PET-MAD corrected by r2SCAN, by classical dynamics run on KCu5S3 [Cmcm], element: Cu, temperature: 600, vacancies: 0 finished: log10 of Cu's ionic conductivity (or its upper limit) at 600 K in the perfect crystal, in dynamics under a potential corrected by DFT = 0.18 S/cm, activation energy of Cu's diffusion in the perfect crystal, in dynamics under a potential corrected by DFT = 0.18 eV
PET-MAD corrected by rev-vdW-DF2, by classical dynamics run on KTlCuCl3 [Cmcm] finished: log10 of Cu's ionic conductivity (or its upper limit) at 600 K in the perfect crystal, in dynamics under a potential corrected by DFT = -2.11 S/cm